Simulation summary

When Ti$_2$P (P$\bar{6}$2m) is calculated with r2SCAN meta-GGA, the total magnetic moment per atom is 0.00 μ_B/atom.
When B2 HfPd is calculated with r2SCAN meta-GGA, the total magnetic moment per atom is 0.00 μ_B/atom.
We ran r2SCAN meta-GGA on GdMnO3 (Pnma) and found that its total magnetic moment per atom is 0.60 μ_B/atom.
We ran HSEsol on LaSb$_3$Se$_6$ (P2$_1$/m) and found that its total magnetic moment per atom is 0.00 μ_B/atom.
We ran r2SCAN meta-GGA on Ra3MoN4 (Pbca) and found that its total magnetic moment per atom is 0.00 μ_B/atom.
When Na$_2$CdSnSe$_4$ (I$\bar{4}$2m) is calculated with r²SCAN+rVV10, the total magnetic moment per atom is 0.00 μ_B/atom.
We ran HSE06+D3 on CrW17Se36 (P-6m2) (remark: the magnetic order is undecided) and found that its total magnetic moment per atom is 0.00 μ_B/atom.
We ran r²SCAN+rVV10 on Sc$_4$TaN$_5$ (P6$_3$/mmc) and found that its total magnetic moment per atom is 0.00 μ_B/atom.
We ran r²SCAN+rVV10 on Rb3NbTe2Se2 (Pnma) and found that its total magnetic moment per atom is 0.00 μ_B/atom.
When TiNb$_2$Te$_6$ (C2/m) is calculated with vdW-DF3-opt2, the total magnetic moment per atom is 0.00 μ_B/atom.
We ran r2SCAN meta-GGA on SrPtSn (Pnma) and found that its total magnetic moment per atom is 0.00 μ_B/atom.
We ran r2SCAN meta-GGA on ScAsTe (P4/nmm) and found that its total magnetic moment per atom is 0.00 μ_B/atom.
When Ag$_2$CdSiTe$_4$ (I$\bar{4}$2m) is calculated with r2SCAN meta-GGA, the total magnetic moment per atom is 0.00 μ_B/atom.
We ran r²SCAN+rVV10 on osmium (P6$_3$/mmc) and found that its total magnetic moment per atom is 0.00 μ_B/atom.
When 2H-tin disulfide is calculated with rev-vdW-DF2, the total magnetic moment per atom is 0.00 μ_B/atom.
When Ti$_3$NbPb$_2$C$_2$ (P3m1) is calculated with r2SCAN meta-GGA, the total magnetic moment per atom is 0.00 μ_B/atom.
When Ba5MgIr4O18 (P1) is calculated with r2SCAN meta-GGA, the total magnetic moment per atom is 0.00 μ_B/atom.
We ran HSE06 hybrid DFT on Ca$_{16}$ON$_8$F$_7$ (P$\bar{1}$) (remark: the magnetic order is undecided) and found that its total magnetic moment per atom is 0.03 μ_B/atom.
When CdZn3Te4 (I-42m) is calculated with r²SCAN+rVV10, the total magnetic moment per atom is 0.00 μ_B/atom.
We ran r2SCAN meta-GGA on Sr2Ga2O5 (Pbca) and found that its total magnetic moment per atom is 0.00 μ_B/atom.
When Ba$_2$PtGa (Amm2) is calculated with r²SCAN+rVV10, the total magnetic moment per atom is 0.00 μ_B/atom.
When MgMn$_6$Sn$_6$ (P6/mmm) is calculated with r2SCAN meta-GGA, the total magnetic moment per atom is 0.00 μ_B/atom.
We ran r2SCAN meta-GGA on Zr$_6$CoSb$_2$ (P$\bar{6}$2m) and found that its total magnetic moment per atom is 0.00 μ_B/atom.
When Hf$_{15}$AgSi$_{16}$ (Cm) is calculated with r2SCAN meta-GGA, the total magnetic moment per atom is 0.00 μ_B/atom.